First-principles data

Ni₄Pt₂Ga intermetallic (space group P1) | DFT-r2SCAN | cell volume per atom 12 Å3/atom
sodium chromium molybdenum oxide Na₃Cr₃MoO₈ (space group C2/m) | r2SCAN+U shifted to the HSE06 gap | computed energy difference ΔE (absorption onset minus band gap) 0.84 eV | E_onset (direct absorption, α = 10/μm) 3.39 eV | direct-transition absorption coefficient α(589 nm) 0.071 per μm | theoretical maximum power conversion efficiency of a 0.5 μm thick solar cell from direct absorption 7.7 %
Rh₅CuZn₆ intermetallic (space group Immm) | DFT-r2SCAN | bare Drude plasma energy 5.23 eV | smallest principal value of unscreened ħω_p 4.82 eV | lowest volume plasmon energy Ep 13.61 eV | −Re(ε)/Im(ε) at a wavelength of 633 nm 0.17 | percentage of solar radiation absorbed by an opaque slab 39 % | T_lum (film thickness 10 nm) 25 %
La2CoAgN (space group P4/mmm) | DFT-r2SCAN | logarithmic derivative of the magnetic moment with respect to volume 1.17 | bulk modulus 89.8 GPa
cerium protactinium oxide Ce₄PaO₁₀ (space group I4/mmm) | DFT-r2SCAN | imaginary part of the dielectric constant due to interband transitions at 0.5 eV 1.8 | imaginary part of the dielectric constant due to interband transitions at 0.75 eV 1.0 | imaginary part of the dielectric constant due to interband transitions at 1 eV 0.56 | imaginary part of the dielectric constant due to interband transitions at 1.25 eV 0.21 | imaginary part of the dielectric constant due to interband transitions at 1.5 eV 0.14 | imaginary part of the dielectric constant due to interband transitions at 2 eV 0.01
C₁₄H₈N₄S₂ (space group P2₁/c) | r2SCAN+rVV10 | average partial charge on carbon by Bader partitioning 0.28 e | average partial charge on hydrogen by Bader partitioning 0.09 e | average partial charge on nitrogen by Bader partitioning -1.30 e | average partial charge on sulfur by Bader partitioning 0.27 e
thallium rhodium tin oxide Tl₂Rh₂SnO₆ (space group C2/m) | r2SCAN shifted to the HSE06 gap | zero-frequency electronic refractive index 2.55 | high-frequency dielectric constant ε∞ 6.51 | n(589 nm) 2.86 | double refraction at long wavelengths 0.306 | birefringence at 589 nm 0.499 | E_onset (direct absorption, α = 1/μm) 2.16 eV
BaPtGa₄ intermetallic (space group Cmcm) | DFT-r2SCAN | Ba 5d contribution to N(EF) in states per eV per Ba atom 0.35 | Pt 5d contribution to N(EF) in states per eV per Pt atom 0.18 | Ga 4s contribution to N(EF) in states per eV per Ga atom 0.052 | Ga 4p contribution to N(EF) in states per eV per Ga atom 0.28